Simulation summary

* WNi4Pt in F-43m: r2SCAN + SOC orbital moments (spins along a, W) 0.015 μB, orbital moments (spins along a, Ni) 0.017 μB
* NbVW in P4/nmm: r2SCAN width of hyperbolic range 0.00 eV, mean interband ε2 from 800 to 2500 nm 49
* K2MnU2Te6 in C2/m: r2SCAN+rVV10 plasma frequency 0.26 eV, rms Fermi velocity 0.91 ×10⁵ m/s, resistivity times mean free path 735 ×10⁻¹⁶ Ω m², lowest plasma frequency 0.02 eV, highest plasma frequency 0.33 eV, resistivity times mean free path along best axis 461 ×10⁻¹⁶ Ω m²
* CoFe3Cr2(PO4)6 in R3: HSE06 sizes of the largest moments within atomic spheres (Fe) 4.01 μB, sizes of the largest moments within atomic spheres (Co) 3.10 μB, sizes of the largest moments within atomic spheres (Cr) 2.54 μB, sizes of the largest moments within atomic spheres (O) 0.11 μB
* Rb6NbP4 in P63mc: r2SCAN+rVV10 electrons per atom (filled shells, Rb 4p) 6.0, band centre from the Fermi level (filled shells, Rb 4p) -11.77 eV, electrons per atom (filled shells, Nb 4d) 4.1, electrons per atom (filled shells, P 3p) 4.3, band centre from the Fermi level (filled shells, P 3p) -1.16 eV
* RhAgZn2 in P4/mmm: r2SCAN states at the Fermi level 0.25 per eV per atom
* PrNb3O9 in P21/c: r2SCAN electron mass (along b) 1.1 m_e, electron mass (at 20° from c) 1.5 m_e, electron mass (at 20° from the normal to the bc plane) 3.4 m_e
* AmCl3 in P63/m: r2SCAN electron density of states mass 19 m_e, effective density of conduction states at 300 K 2e+21 per cm³, distance to the next conduction band of its spin 0.00 eV, distance to the conduction bottom of the other spin 2.60 eV, hole mass 3.5 m_e, hole density of states mass 2.2 m_e